We ran DFT (PBEsol) on manganese incorporated on the molybdenum sublattice (Mn<sub>Mo</sub>) in Mo1 N2 Nb1 (space group P-6m2) (1 in 9) and found that its energy of substitution is -0.56 eV. When arsenic incorporated on the sulfur sublattice (As<sub>S</sub>) in ordered GaSe<sub>0.5</sub>S<sub>0.5</sub> (space group P6<sub>3</sub>mc) (under -1.5% of biaxial strain in the (0001) plane, 1 in 8) is calculated with PBE+D3(BJ), the energy of substitution is 1.99 eV. When lead incorporated on the antimony sublattice (Pb<sub>Sb</sub>) in pyrargyrite (Ag<sub>3</sub>SbS<sub>3</sub>) (1 in 4) is calculated with SevenNet-l3i5+D3(BJ) (machine-learned potential), the energy of substitution is -0.21 eV. When nitrogen incorporated on the sulfur sublattice (N<sub>S</sub>) (site 2 of 6) in Mo3 S6 Se2 Ta1 (space group Pm) (1 in 12) is calculated with PET-OMat-S (machine-learned potential) (remark: doubtful: it includes the strain energy of another functional's geometry), the energy of substitution is 0.87 eV. When As substituting for Ge (next to 1 Co, 6 Ge and 3 Ru) in RuCoNiGe6 (space group P3m1) (1 in 24) is calculated with optB88-vdW (remark: doubtful: it includes the strain energy of another functional's geometry), the energy of substitution is -0.01 eV. When arsenic incorporated on the bismuth sublattice (As<sub>Bi</sub>) in Ba1 Bi2 Mg2 (space group P-3m1) (1 in 12) is calculated with DFT (PBEsol), the energy of substitution is -0.57 eV. When indium incorporated on the cadmium sublattice (In<sub>Cd</sub>) in Cd1 Mg1 P4 Sn2 (space group I-4) (1 in 4) is calculated with PET-OMat-S (machine-learned potential), the energy of substitution is 0.00 eV. We ran MACE-MPA-0 (machine-learned potential) on bromine incorporated on the selenium sublattice (Br<sub>Se</sub>) (next to 3 Ga) in Ga1 In3 Se2 Te2 (space group P3m1) (1 in 8) (remark: doubtful: it includes the strain energy of another functional's geometry) and found that its energy of substitution is -0.27 eV. When tin incorporated on the arsenic sublattice (Sn<sub>As</sub>) in As1 Li4 P3 Zn4 (space group P-43m) (1 in 4) is calculated with PBEsol+D3 (remark: doubtful), the energy of substitution is 2.17 eV. When zinc incorporated on the nickel sublattice (Zn<sub>Ni</sub>) (site 5 of 8) in ordered Ni<sub>2</sub>Ge<sub>0.25</sub>Si<sub>0.75</sub> (space group Pm) (1 in 16) is calculated with rev-vdW-DF2 (remark: doubtful: it includes the strain energy of another functional's geometry), the energy of substitution is 1.33 eV. We ran DFT-LDA on Ga substituting for Mo in MoSiC2 (space group P-4m2) (1 in 8) (remark: doubtful: it includes the strain energy of another functional's geometry) and found that its energy of substitution is -1.00 eV. When zirconium incorporated on the titanium sublattice (Zr<sub>Ti</sub>) in Al3 Mo3 Ti1 (space group R3) (1 in 5) is calculated with optB88-vdW (remark: doubtful: it includes the strain energy of another functional's geometry), the energy of substitution is 0.51 eV. We ran rSCAN on tin incorporated on the aluminum sublattice (Sn<sub>Al</sub>) (4-fold site) in a sheet of Al2 Cu1 S4 (1 in 8) (remark: doubtful: it includes the strain energy of another functional's geometry) and found that its energy of substitution is 2.74 eV. When chlorine incorporated on the selenium sublattice (Cl<sub>Se</sub>) in Mn1 Se1 (space group R-3m) (1 in 14) is calculated with rSCAN (remark: doubtful: it includes the strain energy of another functional's geometry), the energy of substitution is 0.71 eV. When Ge substituting for Al (9-fold site) in Ti6Ir7Al16 (space group Fm-3m) (1 in 16) is calculated with PET-MAD-S 1.6 (machine-learned potential), the energy of substitution is 0.30 eV. When cobalt incorporated on the nickel sublattice (Co<sub>Ni</sub>) in Fe1 Ni1 Sb1 (space group R3m) (1 in 8) is calculated with PET-OMat-S (machine-learned potential) (remark: doubtful), the energy of substitution is -0.10 eV.